Q: What does DFT-r2SCAN give for monoclinic VCrAl in No. 12?
A: The mean Bader charge (V) is 0.33 e, the mean Bader charge (Cr) is -0.39 e and the mean Bader charge (Al) is 0.06 e.

Q: What does DFT-r2SCAN give for cubic YAu2Bi in No. 225?
A: The mean Bader charge (Y) is 1.81 e, the mean Bader charge (Au) is -1.00 e and the mean Bader charge (Bi) is 0.19 e.

Task: estimate the r²SCAN+U+rVV10 result for trigonal Cs2KNiBr6 in No. 164.
Answer: mean Bader charge (Cs) 0.85 e, mean Bader charge (K) 0.83 e, mean Bader charge (Ni) 0.99 e and mean Bader charge (Br) -0.59 e

Task: estimate the r²SCAN+rVV10 result for Ni2ScTe3 in P21/m.
Answer: mean Bader charge (Ni) -0.09 e, mean Bader charge (Sc) 1.60 e and mean Bader charge (Te) -0.47 e

Task: estimate the DFT-r2SCAN result for rhombohedral BaPtCu2 in No. 160.
Answer: mean Bader charge (Ba) 1.26 e, mean Bader charge (Pt) -1.11 e and mean Bader charge (Cu) -0.08 e

Task: estimate the DFT-r2SCAN result for ScCuGe2 in Cmcm.
Answer: mean Bader charge (Sc) 1.56 e, mean Bader charge (Cu) -0.40 e and mean Bader charge (Ge) -0.58 e

Task: estimate the DFT-r2SCAN result for BaPtGa4 in Cmcm.
Answer: mean Bader charge (Ba) 1.14 e, mean Bader charge (Pt) -1.41 e and mean Bader charge (Ga) 0.07 e

Task: estimate the DFT-r2SCAN result for cubic Mg12PdCu6 in No. 204.
Answer: mean Bader charge (Mg) 1.43 e, mean Bader charge (Pd) -5.24 e and mean Bader charge (Cu) -1.99 e

Task: estimate the DFT-r2SCAN result for orthorhombic Sr2Au3In in No. 69.
Answer: mean Bader charge (Sr) 1.43 e, mean Bader charge (Au) -0.95 e and mean Bader charge (In) -0.03 e

Task: estimate the DFT-r2SCAN result for YMgAu6 in C2/m.
Answer: mean Bader charge (Y) 1.85 e, mean Bader charge (Mg) 1.65 e and mean Bader charge (Au) -0.58 e

Task: estimate the DFT-r2SCAN result for hexagonal LaY2Al6 in No. 191.
Answer: mean Bader charge (La) 1.12 e, mean Bader charge (Y) 1.47 e and mean Bader charge (Al) -0.68 e

Q: What does DFT-r2SCAN give for CaLaCu10 in Pmmm?
A: The mean Bader charge (Ca) is 1.40 e, the mean Bader charge (La) is 1.47 e and the mean Bader charge (Cu) is -0.29 e.

Q: What does DFT-r2SCAN give for tetragonal V4Rh5Zn in No. 123?
A: The mean Bader charge (V) is 1.12 e, the mean Bader charge (Rh) is -0.97 e and the mean Bader charge (Zn) is 0.36 e.

Q: What does DFT-r2SCAN give for tetragonal Pd15CuZn4 in No. 123?
A: The mean Bader charge (Pd) is -0.18 e, the mean Bader charge (Cu) is 0.32 e and the mean Bader charge (Zn) is 0.58 e.

Q: What does r²SCAN+U give for tetragonal Lu2Co2O7 in No. 88?
A: The mean Bader charge (Lu) is 2.23 e, the mean Bader charge (Co) is 1.71 e and the mean Bader charge (O) is -1.13 e.

Q: What does DFT-r2SCAN give for orthorhombic CaSn2O2(PO4)2 in No. 70?
A: The mean Bader charge (Ca) is 1.71 e, the mean Bader charge (Sn) is 2.64 e, the mean Bader charge (P) is 3.88 e and the mean Bader charge (O) is -1.48 e.

Q: What does DFT-r2SCAN give for orthorhombic Li5SbS3I2 in No. 58?
A: The mean Bader charge (Li) is 0.89 e, the mean Bader charge (Sb) is 1.19 e, the mean Bader charge (S) is -1.31 e and the mean Bader charge (I) is -0.87 e.

Q: What does r²SCAN+rVV10 give for trigonal NaHgInCl6 in No. 163?
A: The mean Bader charge (Na) is 0.89 e, the mean Bader charge (Hg) is 0.98 e, the mean Bader charge (In) is 1.76 e and the mean Bader charge (Cl) is -0.60 e.

Task: estimate the r²SCAN+rVV10 result for orthorhombic Rb2PdI3F in No. 38.
Answer: mean Bader charge (Rb) 0.85 e, mean Bader charge (Pd) 0.31 e, mean Bader charge (I) -0.41 e and mean Bader charge (F) -0.78 e

Task: estimate the r²SCAN+rVV10 result for C12H24N3O12Tb in R3.
Answer: mean Bader charge (N) -1.31 e, mean Bader charge (H) 0.27 e, mean Bader charge (Tb) 2.30 e, mean Bader charge (C) 0.88 e and mean Bader charge (O) -1.29 e

Q: What does DFT-r2SCAN give for Y12Ni6Pb in Im-3?
A: The mean Bader charge (Y) is 1.25 e, the mean Bader charge (Ni) is -1.89 e and the mean Bader charge (Pb) is -2.35 e.

Task: estimate the r²SCAN+rVV10 result for hexagonal TbAg3(CN)6·3H2O in No. 193.
Answer: mean Bader charge (Ag) 0.46 e, mean Bader charge (Tb) 2.34 e, mean Bader charge (C) 0.85 e, mean Bader charge (O) -1.24 e, mean Bader charge (N) -1.48 e and mean Bader charge (H) 0.63 e

Task: estimate the r²SCAN+rVV10 result for orthorhombic La2Se2S in No. 72.
Answer: mean Bader charge (La) 1.88 e, mean Bader charge (Se) -1.28 e and mean Bader charge (S) -1.22 e

Task: estimate the r²SCAN+rVV10 result for PuS2Br2 in C2/m.
Answer: mean Bader charge (Pu) 1.96 e, mean Bader charge (S) -0.39 e and mean Bader charge (Br) -0.59 e

Q: What does DFT-r2SCAN give for Rb3VO3Se in P21/m?
A: The mean Bader charge (Rb) is 0.84 e, the mean Bader charge (V) is 2.06 e, the mean Bader charge (O) is -1.13 e and the mean Bader charge (Se) is -1.20 e.

Task: estimate the r²SCAN+rVV10 result for orthorhombic AuGa4S7 in No. 31.
Answer: mean Bader charge (Au) 0.27 e, mean Bader charge (Ga) 1.31 e and mean Bader charge (S) -0.78 e

Task: estimate the DFT-r2SCAN result for monoclinic K2MoI4O14 in No. 15.
Answer: mean Bader charge (K) 0.89 e, mean Bader charge (Mo) 2.79 e, mean Bader charge (I) 2.71 e and mean Bader charge (O) -1.10 e

Q: What does DFT-r2SCAN give for orthorhombic SrZnOSe in No. 36?
A: The mean Bader charge (Sr) is 1.56 e, the mean Bader charge (Zn) is 1.05 e, the mean Bader charge (O) is -1.37 e and the mean Bader charge (Se) is -1.24 e.

Q: What does DFT-r2SCAN give for trigonal AgCdGaF6 in No. 163?
A: The mean Bader charge (Ag) is 0.83 e, the mean Bader charge (Cd) is 1.52 e, the mean Bader charge (Ga) is 2.19 e and the mean Bader charge (F) is -0.76 e.

Task: estimate the r²SCAN+rVV10 result for monoclinic Y6Sn2BiTe3 in No. 12.
Answer: mean Bader charge (Y) 1.69 e, mean Bader charge (Sn) -2.01 e, mean Bader charge (Bi) -1.74 e and mean Bader charge (Te) -1.46 e

Q: What does DFT-r2SCAN give for orthorhombic Sc4GeCBi in No. 63?
A: The mean Bader charge (Sc) is 1.55 e, the mean Bader charge (Ge) is -2.10 e, the mean Bader charge (C) is -2.29 e and the mean Bader charge (Bi) is -1.79 e.

Q: What does DFT-r2SCAN give for hexagonal Ti3MnPd2Al3 in No. 189?
A: The mean Bader charge (Ti) is 1.14 e, the mean Bader charge (Mn) is -1.83 e, the mean Bader charge (Pd) is -1.96 e and the mean Bader charge (Al) is 0.77 e.